First-principles data

Q: What does r2SCAN give for Cd2SiO4 (cadmium orthosilicate) (space group Fddd, No. 70)?
A: The optical dielectric constant calculated with r2SCAN is 3.67.